{"compound": "O vacancy with added NH near the a-Al2O3/a-In3GaZn2O8 interface", "system": "0.4 Å into the a-In3GaZn2O8 from interface 1", "method": "HSE06", "remark": "one site in one model; the passivant doesn't stay bonded at the defect; its depth differs with its charge; this method missed its lab check", "isotropic HFCC (14N) of the atom with the largest spin population, charge state +5 [MHz]": 19.0}
{"compound": "Al vacancy near the interface of Si3N4 deposited on the polar faces of Al0.25Ga0.75N", "system": "3.9 Å into the Al0.25Ga0.75N from interface 2 (N-face (000-1) Al0.25Ga0.75N against Si3N4), site bonded to 4 N", "method": "HSE06", "remark": "one site in one model; the defect moves or rebonds away from this site; this method missed its lab check", "isotropic HFCC (14N) of the atom with the largest spin population, charge state +2 [MHz]": 53.2}
{"compound": "N_O-H complex near the a-Al2O3/a-InGaZnO4 interface", "system": "6.5 Å into the a-InGaZnO4 from interface 1", "method": "HSE06", "remark": "one site in one model; the passivant doesn't stay bonded at the defect; this method missed its lab check", "isotropic HFCC (14N) of the atom with the largest spin population, charge state +4 [MHz]": 20.3}
{"compound": "O vacancy with 2 N in place of 2 O beside it near the interface of amorphous SiO2 on β-Ga2O3(-201)", "system": "at a depth of 1.0 Å inside the β-Ga2O3, measured from interface 1", "method": "HSE06", "remark": "one site in one model; the defect moves or rebonds away from this site; this method missed its lab check", "isotropic HFCC (14N) of the atom with the largest spin population, charge state +1 [MHz]": 33.0}
{"compound": "Ga vacancy near the pseudomorphic Al0.25Ga0.75N/GaN(0001) interface", "system": "4.2 Å into the GaN from interface 2 (N-face (000-1) GaN against Al0.25Ga0.75N), site bonded to 4 N", "method": "HSE06", "remark": "one site in one model; the defect moves or rebonds away from this site; this method missed its lab check", "isotropic HFCC (14N) of the atom with the largest spin population, charge state +4 [MHz]": 62.3}
{"compound": "substitutional N on an O site near the amorphous Al2O3/amorphous InGa3Zn2O8 interface", "system": "within a-Al2O3, 0.7 Å beyond interface 1, first shell of 3 Al", "method": "HSE06", "remark": "one site in one model; this method missed its lab check", "isotropic HFCC (14N) of the atom with the largest spin population, charge state +2 [MHz]": 32.0}
{"compound": "O vacancy with 2 N in place of 2 O beside it near the interface of Al2O3 on cation-terminated In0.5Ga0.5As(001)", "system": "0.1 Å from interface 1 into the In0.5Ga0.5As, whose upper (001) face is cation-terminated and abuts Al2O3", "method": "HSE06", "remark": "one site in one model; this method missed its lab check", "isotropic HFCC (14N) of the atom with the largest spin population, charge state +1 [MHz]": 30.5}